PBE+D3(BJ) run on Bi2Sb2As3Br3 (space group Cm) finished: density of states within about 0.2 eV of the Fermi level = 0.264 states/eV per atom
SCAN run on Zr₂TiPtSi₄ (space group #6), -1% (100) biaxial strain finished: density of states within about 0.2 eV of the Fermi level = 0.385 states/eV per atom
PBE run on Zr₆FeTe₂ (space group #189), +3% (0001) biaxial strain finished: density of states within about 0.2 eV of the Fermi level = 0.720 states/eV per atom, energy relative to the unstrained cell = 23.93 meV/atom, mean in-plane stress, positive in tension = 5.938 GPa
PBEsol run on Zr₂FeAu₃ (space group #166) (remark: doubtful) finished: density of states within about 0.2 eV of the Fermi level = 0.985 states/eV per atom
LDA run on Heusler MnFe2Al (space group Fm-3m), on the lattice of MnFe2Si (remark: doubtful) finished: density of states within about 0.2 eV of the Fermi level = 0.658 states/eV per atom, spin polarisation near the Fermi level = 85.88 %
RPBE run on Pd₃NiGe₄ (space group #6), under 2.5 GPa pressure finished: density of states within about 0.2 eV of the Fermi level = 0.308 states/eV per atom
r²SCAN run on MgFeO₂ (space group #123) finished: density of states within about 0.2 eV of the Fermi level = 0.303 states/eV per atom, mean Fermi velocity = 4.615 10⁵ m/s, spin polarisation near the Fermi level = -59.22 %, largest spin moment on one atom = 3.025 μB
revTPSS run on ordered Mo₀.₅W₀.₅N (space group #187), +2% (0001) biaxial strain finished: density of states within about 0.2 eV of the Fermi level = 0.547 states/eV per atom
r²SCAN run on ordered AuGa₀.₅Al₁.₅ (space group #47) finished: density of states within about 0.2 eV of the Fermi level = 0.363 states/eV per atom
WC run on gamma-TiCu, under 15 GPa pressure finished: density of states within about 0.2 eV of the Fermi level = 0.550 states/eV per atom, mean Fermi velocity = 4.168 10⁵ m/s
r²SCAN run on CSi₂ (space group #156) finished: density of states within about 0.2 eV of the Fermi level = 0.172 states/eV per atom
WC run on δ-HfN finished: density of states within about 0.2 eV of the Fermi level = 0.301 states/eV per atom, mean Fermi velocity = 10.98 10⁵ m/s